We ran CHGNet 0.3.0 (machine-learned potential) on the titanium molybdenum nitride TiMoN₂ (space group P-6m2) (-1% biaxial strain parallel to (0001)) and found that its volume per atom is 10 Å^3/atom.
We ran DFT-PBE on cubic cobaltosic oxide (-4.5% equibiaxial strain in (001), other strain components zero) and found that its theoretical smallest direct gap is 0.227 eV.
When zincblende carborundum is calculated with Tersoff (force field), the total-energy difference E − E_Cm is -487.9 meV/atom.
When intermetallic AgCuCoSn (space group F-43m) is calculated with WC, the net spin moment is 0.2 Bohr magnetons per atom.